Relaxed structures from a DFT study of interstitial He at the basal ⟨a⟩ edge dislocation in Co (P63/mmc)

They can include metastable forms and reference structures, such as a clean host or a free molecule. Learned potentials proposed many of the starting structures, and made any amorphous part.

The defect in the dipole's cell (Co744He, net moment 1234.5 μB), relaxed in RPBE with the first 502 atoms held:
745
Lattice="39.1538 0 0 0.0682 24.4975 2.1788 0 0 8.7151" pbc="T T T"
Co 9.427 5.296 0.511
Co 12.111 5.293 0.528
Co 4.012 5.225 0.642
Co 6.728 5.303 0.561
Co 14.832 5.261 0.603
Co 19.924 0.987 0.742
Co 1.569 1.085 0.725
Co 17.309 1.12 0.718
Co 4.181 1.202 0.7
Co 14.694 1.227 0.691
Co 6.795 1.272 0.68
Co 9.428 1.291 0.673
Co 12.07 1.279 0.676
Co 25.227 4.828 0.71
Co 27.77 4.785 0.712
Co 30.311 4.782 0.713
Co 22.678 4.904 0.705
Co 35.397 4.888 0.71
Co 20.113 5.01 0.694
Co 37.952 4.985 0.704
Co 1.378 5.101 0.686
Co 17.511 5.135 0.667
Co 22.529 0.862 0.76
Co 5.88 9.446 0.857
Co 10.704 9.447 0.927
Co 8.297 9.457 0.914
Co 13.114 9.45 0.887
Co 8.098 3.301 1.234
Co 10.758 3.294 1.22
Co 2.815 3.167 1.345
Co 16.056 3.208 1.316
Co 5.452 3.277 1.287
Co 13.414 3.287 1.257
Co 23.881 2.838 1.432
Co 21.295 2.939 1.408
Co 0.197 3.033 1.391
Co 18.688 3.068 1.37
Co 26.546 6.84 1.409
Co 29.05 6.818 1.407
Co 31.555 6.834 1.409
Co 24.046 6.899 1.417
Co 34.058 6.886 1.416
Co 21.556 6.989 1.432
Co 36.555 6.968 1.428
Co 39.034 7.077 1.449
Co 26.615 10.937 1.364
Co 24.162 10.996 1.392
Co 21.711 11.099 1.433
Co 21.816 15.221 1.413
Co 19.091 7.109 1.463
Co 2.326 7.209 1.496
Co 16.668 7.256 1.538
Co 19.27 11.233 1.478
Co 38.873 11.199 1.466
Co 2.159 11.333 1.507
Co 16.831 11.371 1.524
Co 19.377 15.364 1.459
Co 4.541 15.55 1.504
Co 16.923 15.485 1.489
Co 7.018 15.61 1.521
Co 9.498 15.634 1.53
Co 11.977 15.621 1.527
Co 14.454 15.571 1.511
Co 4.726 7.351 1.606
Co 4.603 11.448 1.552
Co 7.053 11.51 1.598
Co 9.497 11.519 1.625
Co 11.937 11.513 1.614
Co 14.385 11.471 1.573
Co 7.105 7.394 1.748
Co 14.284 7.38 1.679
Co 9.499 7.357 1.81
Co 11.901 7.366 1.789
Co 8.084 5.301 2.708
Co 10.768 5.293 2.689
Co 13.466 5.29 2.739
Co 2.685 5.163 2.847
Co 16.184 5.202 2.819
Co 5.364 5.279 2.782
Co 24.104 8.946 2.848
Co 26.58 8.887 2.831
Co 29.059 8.865 2.824
Co 31.539 8.88 2.83
Co 34.017 8.931 2.846
Co 24.179 13.047 2.793
Co 21.736 13.16 2.842
Co 21.909 17.282 2.842
Co 23.828 0.813 2.948
Co 21.228 0.921 2.93
Co 2.875 1.147 2.892
Co 18.617 1.054 2.909
Co 5.487 1.244 2.867
Co 16.001 1.18 2.883
Co 8.109 1.286 2.854
Co 10.75 1.288 2.852
Co 13.384 1.26 2.861
Co 26.499 4.802 2.89
Co 29.041 4.779 2.891
Co 34.124 4.849 2.89
Co 23.953 4.862 2.887
Co 36.673 4.933 2.886
Co 0.084 5.042 2.875
Co 21.398 4.954 2.88
Co 18.818 5.07 2.862
Co 21.639 9.041 2.872
Co 36.488 9.019 2.867
Co 38.945 9.135 2.894
Co 19.189 9.169 2.905
Co 2.234 9.27 2.934
Co 19.297 13.301 2.887
Co 2.138 13.397 2.919
Co 16.854 13.429 2.932
Co 19.474 17.422 2.902
Co 17 17.535 2.927
Co 4.494 17.596 2.936
Co 14.507 17.618 2.94
Co 6.996 17.656 2.944
Co 9.501 17.681 2.947
Co 12.005 17.668 2.946
Co 17.234 21.588 2.938
Co 4.356 21.657 2.92
Co 6.929 21.723 2.91
Co 12.077 21.736 2.91
Co 14.652 21.68 2.919
Co 9.502 21.751 2.907
Co 16.754 9.315 2.956
Co 4.665 9.403 2.997
Co 14.325 9.43 3.032
Co 4.591 13.5 2.958
Co 14.402 13.522 2.971
Co 7.047 13.562 2.987
Co 9.499 13.581 2.998
Co 11.949 13.57 2.994
Co 22.46 21.324 3.022
Co 19.834 21.465 2.972
Co 9.501 9.449 3.107
Co 7.091 9.462 3.068
Co 11.908 9.45 3.091
Co 6.774 3.299 3.437
Co 9.428 3.297 3.399
Co 12.088 3.293 3.412
Co 1.503 3.099 3.549
Co 17.375 3.14 3.523
Co 4.133 3.23 3.496
Co 14.736 3.26 3.465
Co 25.169 2.801 3.617
Co 22.59 2.884 3.6
Co 19.995 3.001 3.57
Co 27.798 6.824 3.586
Co 30.302 6.821 3.586
Co 22.799 6.94 3.602
Co 25.295 6.865 3.591
Co 32.807 6.855 3.591
Co 35.308 6.923 3.6
Co 20.319 7.046 3.622
Co 37.798 7.02 3.615
Co 1.109 7.141 3.646
Co 22.936 11.042 3.591
Co 25.389 10.961 3.555
Co 20.49 11.164 3.634
Co 23.031 15.149 3.56
Co 20.598 15.294 3.617
Co 15.861 19.616 3.647
Co 5.689 19.667 3.643
Co 8.231 19.712 3.642
Co 10.772 19.718 3.642
Co 13.314 19.685 3.644
Co 21.213 23.411 3.63
Co 18.601 23.545 3.607
Co 3.012 23.633 3.595
Co 5.606 23.722 3.579
Co 13.402 23.739 3.573
Co 15.998 23.662 3.589
Co 8.2 23.768 3.565
Co 10.802 23.773 3.561
Co 17.873 7.18 3.671
Co 3.531 7.281 3.721
Co 0.939 11.266 3.665
Co 18.051 11.304 3.68
Co 3.38 11.396 3.708
Co 15.61 11.429 3.727
Co 18.152 15.428 3.654
Co 3.305 15.506 3.672
Co 15.69 15.533 3.68
Co 5.779 15.585 3.692
Co 8.258 15.627 3.706
Co 10.738 15.632 3.709
Co 13.216 15.601 3.699
Co 21.01 19.397 3.677
Co 18.421 19.517 3.656
Co 15.473 7.331 3.782
Co 5.828 11.487 3.755
Co 8.277 11.519 3.794
Co 10.717 11.517 3.803
Co 13.16 11.499 3.775
Co 5.916 7.396 3.861
Co 13.095 7.382 3.925
Co 8.299 7.373 3.97
Co 10.701 7.354 3.988
Co 6.728 5.302 4.919
Co 9.427 5.296 4.868
Co 12.111 5.294 4.886
Co 14.694 1.227 5.049
Co 6.795 1.272 5.037
Co 9.428 1.291 5.031
Co 12.07 1.279 5.034
Co 1.378 5.101 5.043
Co 17.511 5.135 5.024
Co 4.011 5.226 4.999
Co 14.831 5.261 4.96
Co 25.342 8.911 5.017
Co 27.82 8.871 5.004
Co 30.299 8.868 5.004
Co 32.779 8.901 5.016
Co 22.87 8.989 5.038
Co 35.254 8.971 5.035
Co 22.956 13.097 4.997
Co 20.517 13.23 5.044
Co 22.529 0.862 5.118
Co 19.924 0.987 5.099
Co 1.569 1.085 5.083
Co 17.309 1.12 5.075
Co 4.181 1.202 5.058
Co 25.227 4.828 5.067
Co 27.77 4.785 5.07
Co 30.311 4.782 5.07
Co 22.678 4.904 5.063
Co 35.397 4.888 5.068
Co 20.113 5.01 5.052
Co 37.952 4.985 5.061
Co 20.412 9.102 5.065
Co 37.719 9.074 5.058
Co 1.014 9.201 5.09
Co 17.97 9.241 5.106
Co 3.45 9.34 5.14
Co 18.077 13.368 5.088
Co 3.363 13.453 5.117
Co 15.628 13.481 5.131
Co 20.697 17.355 5.057
Co 18.241 17.482 5.096
Co 3.245 17.555 5.109
Co 5.744 17.63 5.119
Co 13.257 17.647 5.123
Co 15.755 17.58 5.113
Co 8.248 17.673 5.125
Co 10.753 17.679 5.126
Co 18.531 21.53 5.132
Co 15.941 21.639 5.106
Co 5.642 21.695 5.093
Co 8.215 21.742 5.087
Co 10.789 21.749 5.087
Co 13.364 21.713 5.092
Co 5.88 9.446 5.214
Co 15.539 9.382 5.171
Co 13.114 9.45 5.245
Co 5.819 13.536 5.153
Co 8.274 13.576 5.174
Co 10.724 13.579 5.176
Co 13.175 13.552 5.164
Co 21.144 21.395 5.174
Co 10.704 9.447 5.285
Co 8.297 9.457 5.272
Co 5.452 3.278 5.645
Co 8.099 3.301 5.591
Co 10.759 3.294 5.577
Co 13.414 3.287 5.615
Co 0.197 3.033 5.748
Co 18.688 3.068 5.727
Co 2.815 3.167 5.703
Co 16.056 3.208 5.674
Co 26.615 10.937 5.722
Co 24.162 10.996 5.749
Co 6.902 23.75 5.75
Co 9.5 23.775 5.739
Co 12.103 23.761 5.744
Co 23.881 2.838 5.789
Co 21.295 2.939 5.766
Co 26.546 6.84 5.767
Co 29.05 6.818 5.765
Co 31.555 6.834 5.767
Co 24.046 6.899 5.774
Co 34.058 6.886 5.774
Co 21.556 6.989 5.789
Co 36.555 6.968 5.786
Co 19.091 7.109 5.82
Co 39.034 7.077 5.806
Co 21.711 11.099 5.791
Co 19.27 11.233 5.835
Co 38.873 11.199 5.823
Co 21.816 15.221 5.771
Co 19.377 15.364 5.816
Co 16.923 15.485 5.847
Co 19.71 19.459 5.843
Co 4.416 19.633 5.823
Co 17.138 19.57 5.829
Co 6.96 19.694 5.821
Co 9.501 19.72 5.82
Co 12.043 19.706 5.822
Co 14.587 19.655 5.824
Co 22.522 23.348 5.822
Co 19.906 23.478 5.797
Co 17.298 23.608 5.777
Co 4.309 23.683 5.766
Co 14.7 23.706 5.76
Co 2.326 7.209 5.854
Co 16.668 7.256 5.895
Co 2.159 11.333 5.865
Co 4.603 11.448 5.91
Co 16.831 11.371 5.882
Co 14.385 11.471 5.93
Co 4.541 15.55 5.861
Co 7.018 15.61 5.879
Co 9.498 15.634 5.888
Co 11.977 15.621 5.884
Co 14.454 15.571 5.869
Co 22.325 19.331 5.877
Co 4.726 7.352 5.964
Co 14.284 7.38 6.036
Co 7.053 11.51 5.956
Co 9.497 11.519 5.982
Co 11.937 11.513 5.972
Co 7.105 7.393 6.106
Co 11.901 7.366 6.147
Co 9.498 7.357 6.167
Co 10.768 5.293 7.047
Co 5.364 5.28 7.14
Co 8.084 5.301 7.065
Co 13.467 5.29 7.097
Co 2.875 1.147 7.249
Co 5.487 1.244 7.225
Co 16.001 1.18 7.24
Co 8.109 1.286 7.211
Co 10.75 1.288 7.21
Co 13.385 1.26 7.218
Co 26.499 4.802 7.247
Co 29.041 4.779 7.249
Co 34.124 4.849 7.248
Co 23.953 4.862 7.244
Co 36.673 4.933 7.244
Co 0.084 5.042 7.233
Co 21.398 4.954 7.237
Co 18.818 5.07 7.22
Co 2.685 5.163 7.205
Co 16.184 5.202 7.176
Co 24.104 8.946 7.205
Co 26.58 8.887 7.188
Co 29.059 8.865 7.181
Co 31.539 8.88 7.188
Co 34.017 8.931 7.204
Co 21.639 9.041 7.229
Co 36.488 9.019 7.225
Co 24.179 13.047 7.151
Co 21.736 13.16 7.199
Co 19.297 13.3 7.245
Co 21.909 17.282 7.2
Co 23.828 0.813 7.305
Co 21.228 0.921 7.288
Co 18.617 1.054 7.266
Co 38.945 9.135 7.252
Co 19.189 9.169 7.262
Co 2.234 9.27 7.291
Co 16.754 9.314 7.314
Co 2.138 13.397 7.276
Co 16.854 13.429 7.289
Co 4.591 13.5 7.315
Co 14.402 13.522 7.328
Co 7.047 13.562 7.345
Co 19.474 17.422 7.259
Co 17.001 17.535 7.285
Co 4.494 17.596 7.293
Co 14.507 17.618 7.297
Co 6.996 17.656 7.302
Co 9.501 17.681 7.305
Co 12.005 17.668 7.304
Co 19.834 21.465 7.33
Co 17.234 21.588 7.296
Co 4.356 21.658 7.278
Co 6.929 21.723 7.268
Co 12.077 21.736 7.267
Co 14.652 21.68 7.276
Co 9.502 21.751 7.265
Co 4.665 9.403 7.354
Co 14.325 9.43 7.389
Co 7.091 9.461 7.426
Co 11.908 9.45 7.449
Co 9.499 13.581 7.356
Co 11.949 13.57 7.351
Co 22.461 21.324 7.38
Co 9.501 9.449 7.464
Co 6.773 3.299 7.794
Co 9.428 3.296 7.756
Co 12.088 3.293 7.769
Co 14.736 3.26 7.823
Co 19.995 3.001 7.927
Co 1.503 3.099 7.906
Co 17.375 3.14 7.881
Co 4.133 3.23 7.853
Co 27.798 6.824 7.944
Co 30.302 6.821 7.944
Co 25.295 6.865 7.948
Co 32.807 6.855 7.948
Co 22.936 11.042 7.948
Co 25.389 10.961 7.912
Co 23.031 15.149 7.917
Co 5.605 23.722 7.937
Co 13.402 23.739 7.93
Co 15.998 23.662 7.947
Co 8.2 23.768 7.922
Co 10.802 23.773 7.919
Co 25.169 2.801 7.975
Co 22.59 2.884 7.958
Co 22.799 6.94 7.959
Co 35.308 6.923 7.958
Co 20.319 7.046 7.98
Co 37.798 7.02 7.973
Co 1.109 7.141 8.003
Co 17.873 7.18 8.028
Co 20.49 11.164 7.992
Co 0.939 11.266 8.022
Co 18.051 11.304 8.037
Co 20.598 15.294 7.975
Co 18.152 15.428 8.011
Co 3.305 15.506 8.03
Co 15.69 15.532 8.037
Co 5.779 15.585 8.049
Co 21.01 19.397 8.035
Co 18.421 19.517 8.013
Co 15.861 19.616 8.005
Co 5.689 19.667 8
Co 8.231 19.712 7.999
Co 10.772 19.718 8
Co 13.314 19.685 8.001
Co 21.214 23.411 7.987
Co 18.601 23.545 7.965
Co 3.012 23.633 7.953
Co 3.531 7.281 8.078
Co 15.473 7.33 8.139
Co 3.38 11.396 8.066
Co 15.61 11.429 8.085
Co 5.828 11.487 8.112
Co 13.16 11.5 8.132
Co 8.258 15.627 8.063
Co 10.738 15.632 8.067
Co 13.216 15.601 8.056
Co 5.916 7.397 8.218
Co 8.276 11.519 8.152
Co 10.717 11.517 8.16
Co 8.298 7.372 8.327
Co 10.701 7.354 8.346
Co 13.095 7.382 8.282
Co 25.342 8.911 9.374
Co 27.82 8.871 9.362
Co 30.299 8.868 9.361
Co 32.779 8.901 9.373
Co 22.87 8.989 9.395
Co 35.254 8.971 9.392
Co 20.412 9.102 9.423
Co 37.719 9.074 9.416
Co 1.014 9.201 9.448
Co 22.956 13.097 9.354
Co 20.517 13.23 9.401
Co 18.077 13.368 9.446
Co 20.697 17.355 9.415
Co 5.642 21.695 9.45
Co 8.215 21.742 9.444
Co 10.789 21.749 9.444
Co 13.364 21.713 9.449
Co 17.97 9.241 9.464
Co 3.45 9.34 9.498
Co 15.539 9.382 9.529
Co 3.363 13.453 9.475
Co 5.819 13.536 9.511
Co 15.628 13.481 9.489
Co 8.274 13.576 9.531
Co 10.724 13.579 9.534
Co 13.175 13.551 9.521
Co 18.241 17.482 9.453
Co 3.245 17.555 9.466
Co 5.744 17.63 9.477
Co 13.257 17.647 9.48
Co 15.755 17.58 9.471
Co 8.248 17.673 9.482
Co 10.753 17.679 9.484
Co 21.144 21.395 9.532
Co 18.531 21.53 9.49
Co 15.941 21.639 9.463
Co 17.298 23.608 10.134
Co 4.309 23.683 10.124
Co 6.902 23.75 10.108
Co 14.7 23.706 10.117
Co 9.5 23.776 10.097
Co 12.103 23.761 10.102
Co 22.325 19.33 10.234
Co 19.71 19.459 10.2
Co 4.416 19.632 10.18
Co 17.138 19.57 10.187
Co 6.96 19.694 10.178
Co 9.501 19.72 10.178
Co 12.043 19.706 10.179
Co 14.587 19.655 10.181
Co 22.522 23.348 10.18
Co 19.906 23.478 10.154
Co 38.122 0.966 0.739
Co 32.852 4.816 0.712
Co 27.718 0.736 0.79
Co 30.322 0.724 0.787
Co 25.122 0.78 0.776
Co 32.924 0.757 0.773
Co 35.522 0.852 0.755
Co 33.904 15.062 1.339
Co 29.031 2.748 1.447
Co 26.456 2.776 1.443
Co 31.605 2.759 1.445
Co 34.177 2.82 1.435
Co 36.758 2.918 1.417
Co 29.065 10.914 1.36
Co 31.517 10.926 1.367
Co 33.974 10.979 1.39
Co 36.427 11.075 1.427
Co 24.24 15.088 1.353
Co 36.331 15.201 1.402
Co 38.772 15.332 1.447
Co 2.072 15.452 1.479
Co 26.68 17.115 2.619
Co 29.076 17.147 2.58
Co 31.47 17.096 2.628
Co 29.069 12.972 2.74
Co 24.302 17.14 2.734
Co 33.864 17.086 2.711
Co 26.627 12.985 2.758
Co 31.512 12.972 2.758
Co 33.964 13.025 2.795
Co 36.408 13.137 2.834
Co 36.261 17.256 2.826
Co 34.217 0.797 2.948
Co 36.817 0.9 2.928
Co 0.268 1.025 2.911
Co 31.582 4.794 2.89
Co 38.849 13.267 2.877
Co 38.694 17.392 2.883
Co 2.008 17.503 2.915
Co 38.366 21.449 2.938
Co 1.792 21.563 2.924
Co 26.423 0.749 2.965
Co 29.025 0.722 2.972
Co 31.627 0.732 2.966
Co 33.121 21.348 3.039
Co 35.765 21.33 2.973
Co 25.08 21.232 3.07
Co 27.708 21.218 3.116
Co 30.37 21.226 3.114
He 32.703 19.434 3.244
Co 27.841 10.919 3.539
Co 30.29 10.914 3.54
Co 25.455 15.05 3.5
Co 27.869 15.04 3.457
Co 30.275 15.032 3.452
Co 32.691 15.028 3.492
Co 30.319 2.748 3.625
Co 27.745 2.755 3.624
Co 32.891 2.787 3.62
Co 35.465 2.865 3.604
Co 38.051 2.973 3.583
Co 32.746 10.946 3.555
Co 35.202 11.022 3.587
Co 37.651 11.136 3.625
Co 35.123 15.127 3.559
Co 37.555 15.266 3.606
Co 0.845 15.394 3.643
Co 37.241 19.374 3.636
Co 0.623 19.489 3.638
Co 3.154 19.589 3.641
Co 36.978 23.397 3.621
Co 0.422 23.519 3.606
Co 34.805 19.209 3.665
Co 23.641 19.267 3.732
Co 26.432 23.239 3.679
Co 29.065 23.214 3.681
Co 31.711 23.217 3.671
Co 23.822 23.3 3.658
Co 34.38 23.281 3.652
Co 26.29 19.201 3.813
Co 28.866 19.197 3.872
Co 31.217 19.112 4.066
Co 27.84 17.109 4.776
Co 30.222 17.056 4.799
Co 32.638 17.091 4.814
Co 27.846 12.972 4.922
Co 30.288 12.967 4.923
Co 25.475 17.099 4.851
Co 25.401 13.007 4.953
Co 32.737 12.989 4.953
Co 35.185 13.075 4.995
Co 37.627 13.202 5.035
Co 23.104 17.204 4.974
Co 35.028 17.176 4.964
Co 37.46 17.328 5.039
Co 27.722 0.73 5.147
Co 30.325 0.719 5.149
Co 25.124 0.776 5.134
Co 32.922 0.753 5.131
Co 35.521 0.843 5.111
Co 38.122 0.964 5.095
Co 32.852 4.817 5.069
Co 0.915 13.333 5.076
Co 0.766 17.451 5.08
Co 37.054 21.376 5.135
Co 0.5 21.505 5.109
Co 3.076 21.614 5.1
Co 34.405 21.198 5.202
Co 23.774 21.266 5.225
Co 26.411 21.201 5.279
Co 29.07 21.195 5.309
Co 31.728 21.193 5.314
Co 29.063 15.014 5.639
Co 31.48 15.02 5.646
Co 29.065 10.913 5.718
Co 31.517 10.925 5.725
Co 33.974 10.978 5.748
Co 26.658 15.029 5.656
Co 24.239 15.087 5.71
Co 33.899 15.071 5.704
Co 29.032 2.745 5.803
Co 26.457 2.774 5.799
Co 31.606 2.761 5.801
Co 34.177 2.821 5.791
Co 36.756 2.917 5.773
Co 36.428 11.075 5.785
Co 36.334 15.197 5.763
Co 38.772 15.334 5.804
Co 2.073 15.452 5.837
Co 35.914 19.297 5.832
Co 38.489 19.43 5.817
Co 1.883 19.542 5.819
Co 33.044 23.215 5.833
Co 25.131 23.255 5.848
Co 35.659 23.32 5.805
Co 38.272 23.452 5.789
Co 1.718 23.578 5.778
Co 27.754 23.208 5.859
Co 30.396 23.199 5.857
Co 24.99 19.216 5.961
Co 33.09 19.19 5.95
Co 27.662 19.189 6.053
Co 30.271 19.163 6.168
Co 26.661 17.101 6.978
Co 29.043 17.112 6.955
Co 31.456 17.091 6.957
Co 26.627 12.982 7.115
Co 29.069 12.967 7.102
Co 31.508 12.972 7.114
Co 24.293 17.135 7.094
Co 33.834 17.128 7.079
Co 31.582 4.794 7.248
Co 33.963 13.028 7.152
Co 36.407 13.137 7.194
Co 38.848 13.268 7.234
Co 36.245 17.256 7.186
Co 38.686 17.392 7.241
Co 29.024 0.72 7.33
Co 31.625 0.736 7.318
Co 26.421 0.751 7.319
Co 34.226 0.8 7.298
Co 36.825 0.907 7.281
Co 0.27 1.027 7.268
Co 2.005 17.504 7.273
Co 35.753 21.321 7.333
Co 38.362 21.445 7.297
Co 1.79 21.562 7.282
Co 25.09 21.223 7.431
Co 33.08 21.19 7.442
Co 27.734 21.201 7.482
Co 30.399 21.193 7.514
Co 27.862 15.029 7.821
Co 30.273 15.038 7.815
Co 32.689 15.028 7.846
Co 38.053 2.975 7.941
Co 27.84 10.918 7.899
Co 30.291 10.915 7.899
Co 32.746 10.947 7.912
Co 35.201 11.022 7.944
Co 25.451 15.046 7.86
Co 35.116 15.135 7.911
Co 30.319 2.749 7.982
Co 27.745 2.756 7.98
Co 32.891 2.786 7.976
Co 35.466 2.866 7.962
Co 37.651 11.136 7.982
Co 37.551 15.265 7.963
Co 0.843 15.394 8
Co 34.609 19.26 7.974
Co 37.212 19.372 7.991
Co 0.613 19.488 7.993
Co 3.153 19.589 7.999
Co 26.439 23.23 8.032
Co 29.076 23.206 8.036
Co 31.731 23.204 8.024
Co 23.825 23.297 8.014
Co 34.358 23.277 7.992
Co 36.972 23.395 7.975
Co 0.42 23.518 7.962
Co 23.643 19.266 8.09
Co 26.342 19.197 8.183
Co 31.753 19.168 8.181
Co 28.997 19.191 8.268
Co 27.861 17.116 9.131
Co 30.266 17.143 9.117
Co 32.632 17.046 9.203
Co 25.482 17.103 9.206
Co 25.403 13.008 9.312
Co 27.849 12.977 9.284
Co 30.287 12.97 9.281
Co 32.735 12.993 9.311
Co 35.187 13.076 9.349
Co 23.107 17.203 9.334
Co 35.037 17.198 9.309
Co 37.628 13.202 9.393
Co 0.916 13.333 9.433
Co 37.463 17.329 9.396
Co 0.767 17.45 9.437
Co 34.457 21.28 9.544
Co 37.069 21.388 9.488
Co 0.503 21.507 9.466
Co 3.077 21.614 9.457
Co 26.403 21.211 9.636
Co 23.771 21.268 9.581
Co 29.053 21.208 9.68
Co 31.758 21.168 9.652
Co 26.659 15.037 10.016
Co 29.069 15.05 9.987
Co 31.475 15.022 10.011
Co 33.403 19.162 10.029
Co 38.277 23.459 10.148
Co 1.719 23.579 10.135
Co 35.941 19.309 10.166
Co 38.496 19.432 10.169
Co 1.884 19.542 10.174
Co 27.753 23.221 10.214
Co 30.413 23.198 10.205
Co 33.054 23.24 10.176
Co 25.13 23.26 10.204
Co 35.676 23.342 10.164
Co 24.99 19.221 10.308
Co 27.675 19.203 10.385
Co 30.355 19.207 10.382
